| crystal | space group | system | functional | remark | result |
|---|---|---|---|---|---|
| Fe4Sc3Ge2Si2 | Immm | - | vdW-DF2 | not the ground state | electronic DOS in a window of about ±0.4 eV centered on the Fermi energy 0.944 states/eV per atom; spin polarization near the Fermi level -34.56 %; maximum spin magnetic moment on a single atom 1.595 Bohr magnetons |
| Mg6In2N | Fm-3m | (111) surface, 10.2 Å film | PBEsol | - | WF 3.80 eV |
| V2Nb3Ta2C7 | R3m | - | BEEF-vdW | - | electronic DOS in a window of about ±0.4 eV centered on the Fermi energy 0.435 states/eV per atom |
| (001)-oriented monoclinic manganese metagermanate surface | - | 7.7 Å film | PBEsol | not the ground state | net spin moment 0.99 Bohr magnetons per atom |
| Zn2CdS3 | Imm2 | - | PET-MAD-S 1.6 (machine-learned potential) | - | V/N 21.3 Å³/atom |
| Ga4AlSb5 | I-4 | - | HISS | - | effective mass of electrons 0.15 mₑ |
| (100)-oriented Sn2PtPd2 surface | Cmc2_1 | 6.5 Å film | r2SCAN | doubtful | electronic DOS in a window of about ±0.2 eV centered on the Fermi energy 0.373 states/eV per atom |
| Al3FeZr3Si2 | P31m | V_Si⁰ center, 27-atom cell | r2SCAN | - | mean radial displacement of the defect's first coordination shell (positive outward) -0.033 Å; largest displacement magnitude among host-lattice atoms 0.056 Å |
| orthorhombic CoLa2O4 | - | - | PBEsol | - | net spin moment 0.23 Bohr magnetons per atom |
| dichromium boride | Fddd | - | MVS | - | electronic DOS in a window of about ±0.4 eV centered on the Fermi energy 0.794 states/eV per atom |
| CuAu5 | P-62m | V_Au⁰ center (next to 10 Au and 2 Cu), 36-atom cell | r2SCAN | - | electronic DOS in a window of about ±0.4 eV centered on the Fermi energy 0.313 states/eV per atom |
| CdRaSbF | P4/nmm | V_Sb⁰ center, 32-atom cell, from the pure elements | r2SCAN | doubtful | E_form 1.86 eV |
| sodium peroxide | Immm | - | HSEsol | - | calculated VBM–CBM gap 3.85 eV |
| Au2NbTa3 | Fmm2 | - | v2-sregTM | - | electronic DOS in a window of about ±0.4 eV centered on the Fermi energy 0.855 states/eV per atom |
| Al3Zn4AuLa2 | P-4m2 | Au_Zn⁰ center (site 1 of 3), 30-atom cell | PBEsol | - | electronic DOS in a window of about ±0.4 eV centered on the Fermi energy 0.530 states/eV per atom |
| Nb2MoWO10 | P-4m2 | - | HSE06 | - | electronic DOS in a window of about ±0.4 eV centered on the Fermi energy 0.220 states/eV per atom |
| Al4Pt3MnY2 | C222 | - | HSE06 | - | electronic DOS in a window of about ±0.4 eV centered on the Fermi energy 0.483 states/eV per atom; spin polarization near the Fermi level -1.19 %; maximum spin magnetic moment on a single atom 4.147 Bohr magnetons |
| Pt2Ta3ZrGe4 | Cm | - | PBEsol | - | electronic DOS in a window of about ±0.4 eV centered on the Fermi energy 0.389 states/eV per atom; Hill-averaged shear modulus G_H 38.77 GPa; Young's modulus E in the Hill approximation 108.7 GPa; max. Γ phonon freq. (computed cell) 293.1 cm⁻¹; Poisson's ratio (Voigt–Reuss–Hill average) 0.402; longitudinal wave speed c_L in a polycrystal 4.241 km s⁻¹ |
| NbTa3Hf2C6 | P-1 | Ta_Hf⁰ center, 24-atom cell | HSE03 | - | electronic DOS in a window of about ±0.4 eV centered on the Fermi energy 0.259 states/eV per atom |
| Ti4Rh5Al | P4/mmm | (110) surface, 8.2 Å film | r2SCAN | - | average nearest-neighbour interatomic distance 2.579 Å; film thickness measured between the outermost atomic centers 6.648 Å; minimum interatomic distance 2.503 Å |
| Al3GaIn4P8 | Pm | - | r2SCAN | - | lattice constant a 6.964 Å; unit cell dimension b 4.021 Å; c-axis lattice parameter 13.37 Å |
| InHfMg2 | P4/mmm | - | HSE06 | - | electronic DOS in a window of about ±0.4 eV centered on the Fermi energy 0.362 states/eV per atom |
| GaRh6Sc5 | Immm | - | MACE-MPA-0 (machine-learned potential) | - | frequency of the lowest Γ-point optical mode (negative values denote imaginary frequencies) 106.1 cm⁻¹ |
| Nb5Se4 | I4/m | Zn substituting for Nb (7-fold site), 1 in 15 | r2SCAN | - | energy of substitution 1.22 eV |
| RbMnO2 | P-1 | - | DD-r2SCANH | not the ground state | calculated largest energy gap near the Fermi level 4.214 eV; calculated electronic gap between occupied and empty levels 4.214 eV; maximum spin magnetic moment on a single atom 3.480 Bohr magnetons |
| Fe7InC2 | Fm-3m | - | PBEsol | - | elastic-constant Debye temperature T_D 437.7 K |
| (110)-oriented Ir5VNb4 surface | P4/mmm | 8.0 Å film | r2SCAN | - | WF 4.53 eV |
| Zr4O | R-3 | V_O⁰ center (site 1 of 2), 30-atom cell | r2SCAN | - | electronic DOS in a window of about ±0.4 eV centered on the Fermi energy 0.642 states/eV per atom |
| Zn3Cu2Sc2 | C2/m | Al_Zn center (12-fold site), 1 in 12 | HSE03 | - | electronic DOS in a window of about ±0.4 eV centered on the Fermi energy 0.494 states/eV per atom |
| Sn2V4Nb3 | P-3m1 | - | r2SCAN | doubtful: a missing or small moment may come from starting with too little spin, or none | electronic DOS in a window of about ±0.4 eV centered on the Fermi energy 0.973 states/eV per atom |
| Zr2Hf3Se10 | - | Sn_Zr center in a sheet, 1 in 4 | HSE06 | - | calculated largest energy gap near the Fermi level 0.866 eV; calculated electronic gap between occupied and empty levels 0.866 eV |
| YScAgCu | F-43m | (110) surface, 4.8 Å film | HSE12 | - | electronic DOS in a window of about ±0.2 eV centered on the Fermi energy 0.658 states/eV per atom |